Simulation summary

| Compound | Symmetry | Method | Result | lab value |
|---|---|---|---|---|
| wurtzite zinc oxide | P6₃mc | r2SCAN+rVV10 | density 5.77 g cm⁻³; ΔE vs. competing phases -954 meV atom⁻¹; cohesive energy 3.93 eV/atom | density 5.68 g/cm³ (zincite, specific gravity), cohesive energy 728.18 kJ/mol, or 3.7735 eV per atom (standard enthalpy of atomisation at 298 K) |
| Fe₂O₁₂Se₄Zn | Pc | r2SCAN+U | largest atom-resolved magnetic moment 3.99 μ_B; magnetization 0.00 T; energy of the lowest non-ferromagnetic order relative to the ferromagnetic state -16 meV per magnetic atom | - |
| HfNi₂Zr₂ | C2/m | r²SCAN | enthalpy of formation -0.3 eV/atom | - |
| AgAl₅S₈ | F-43m | HSE | atomic volume 18 Å3/atom | - |
| F₁₆O₁₆P₇RuTl₈ | Amm2 | r2SCAN+rVV10 | density 5.35 g cm⁻³; ΔE vs. competing phases 89 meV atom⁻¹; cohesive energy 4.46 eV/atom | - |
| Cu₃KSr₂ThZn | P3m1 | r2SCAN+rVV10 | B_0 22 GPa | - |
| (131)-oriented Ca₅N₆Si₂ surface | C2/m | r²SCAN | surface energy γ 1.1 J/m2 | - |
| Ag₂GeS₄Sr | I222 | r2SCAN+rVV10 | density 4.73 g cm⁻³; cohesive energy 3.97 eV/atom | Ag2GeS4Sr (tetragonal, I-42m): density 4.688 g/cm³ (calculated from X-ray cell) |